DFT results

ScMgGa3 in Cmcm | r²SCAN | Re εr at 633 nm wavelength -2.1 | imaginary part of the dielectric constant at a wavelength of 633 nm 27
C18H48Si4Sn in R3 | r²SCAN+rVV10 | atomic volume 9.2 Å3/atom